cubic Ca1 K2 O6 Os1 (space group Fm-3m) | r2SCAN | ρ: 4.70 g cm⁻³ | decomposition energy (negative if stable): -42 meV atom⁻¹ | E_coh per atom: 4.76 eV/atom
orthorhombic Al1 Li1 S3 Zn1 (space group Cmc2_1) | HSE06 | calculated minimum direct band gap: 3.99 eV